Q: What does hybrid DFT (HSE06) give for MoRh8 in I4/mmm?
A: The density of states within about 0.4 eV of the Fermi energy is 0.660 states/eV per atom.

Q: What does hybrid DFT (HSE06) give for a neutral Cu-on-As antisite (next to 3 Cu) in Sr2NiCuAs2 in P-6m2 (24-atom cell) (remark: doubtful)?
A: The density of states within about 0.4 eV of the Fermi energy is 0.201 states/eV per atom.

Q: What does SOGGA give for Pt8Si in I4/mmm?
A: The density of states within about 0.4 eV of the Fermi energy is 0.869 states/eV per atom.

Task: estimate the DFT (r2SCAN) result for Sc2AlSi2 in C2/m.
Answer: density of states within about 0.4 eV of the Fermi energy 0.438 states/eV per atom

Task: estimate the hybrid DFT (HSE06) result for copper substituting for nickel (Cu(Ni)) in RhPdNiAl in F-43m (1 in every 8 substituted) (remark: doubtful: the run may have ended in a false, metastable or unconverged electronic or spin state).
Answer: density of states within about 0.4 eV of the Fermi energy 0.296 states/eV per atom, spin polarisation near the Fermi level -44.77 %, M_tot per cell 10.4 μ_B and maximum atom-resolved spin moment 1.368 μ_B

Q: What does hybrid DFT (HSE06) give for a neutral silicon antisite on the platinum site (Si(Pt)) in Pt4GaSi in P4/mmm (supercell of 24 atoms)?
A: The density of states within about 0.4 eV of the Fermi energy is 0.271 states/eV per atom.

Task: estimate the vdW-DF-C09 result for SrPd2As2P2 in Immm.
Answer: density of states within about 0.4 eV of the Fermi energy 0.290 states/eV per atom, G_Hill 15.86 GPa, polycrystalline Young's modulus (Hill) 44.80 GPa, polycrystalline Poisson's ratio ν (Hill average) 0.412, longitudinal wave speed cL in a polycrystal 4.326 km/s and S-wave velocity of the polycrystalline material 1.672 km/s

Q: What does DFT-PBEsol give for Cr substituting for Nb (site 1 of 2) in NbRh in Pmma (1 in 12)?
A: The density of states within about 0.4 eV of the Fermi energy is 0.875 states/eV per atom, the spin polarisation near the Fermi level is -1.75 %, the M_tot per cell is 1.107 μ_B and the maximum atom-resolved spin moment is 1.506 μ_B.

Task: estimate the DFT (r2SCAN) result for a neutral scandium antisite on the palladium site (Sc(Pd)) in Sc5PdGa4 in P4/mmm (supercell of 40 atoms).
Answer: density of states within about 0.4 eV of the Fermi energy 0.610 states/eV per atom

Q: What does hybrid DFT (HSE06) give for AuNiSb in F-43m?
A: The density of states within about 0.4 eV of the Fermi energy is 0.412 states/eV per atom.

Q: What does DFT (r2SCAN) give for zinc substituting for nickel (Zn(Ni)) (site 3 of 5) in Ni12Sn3Bi in P4/mmm (dopant: Zn, 8.33%)?
A: The density of states within about 0.4 eV of the Fermi energy is 0.680 states/eV per atom.

Task: estimate the hybrid DFT (HSE06) result for silicon substituting for antimony (Si(Sb)) in Ti2Ni9Sb in P4/mmm (1 in every 4 substituted).
Answer: density of states within about 0.4 eV of the Fermi energy 0.252 states/eV per atom

Q: What does DFT (LDA) give for H substituting for O (next to 1 Cu) in Ca2CuO3 in Immm (3.7% H)?
A: The density of states within about 0.4 eV of the Fermi energy is 0.146 states/eV per atom.

Task: estimate the HSE12 result for ZrNbTaAu2 in Cmcm.
Answer: density of states within about 0.4 eV of the Fermi energy 0.497 states/eV per atom and mixing energy relative to Nb2TaAu2 and Zr2TaAu2 in the I4/mmm structure -9.974 meV/atom

Q: What does DFT (LDA) give for Ti8C2N3 in C2/m?
A: The density of states within about 0.4 eV of the Fermi energy is 0.523 states/eV per atom.

Task: estimate the r2SCAN+rVV10 result for Hf3Ni2Si2Ge2 in Cm.
Answer: density of states within about 0.4 eV of the Fermi energy 0.360 states/eV per atom and mixing energy relative to Hf3Ni2Si4 and Hf3Ni2Ge4 in the C2/m structure 10.07 meV/atom